| Crystal | Symmetry | Method | Volume [Å^3/atom] |
|---|---|---|---|
| Ga2BiSb2 | Cmc21 | r²SCAN | 31.4 |